Computed values

A Ti–Zr defect pair (Ti(Hf)–Zr(Hf)) in monoclinic hafnium(IV) oxide (charge -1, spin 1/2, about C1 symmetry, nucleus: Zr with 7 O at 2.03 to 2.29 Å, part of the defect, 3.85 Å from the atom with the most spin) was studied in r2SCAN on HSE06 geometries, where its net spin on the atom (in its Voronoi cell) equals 0.008 electrons.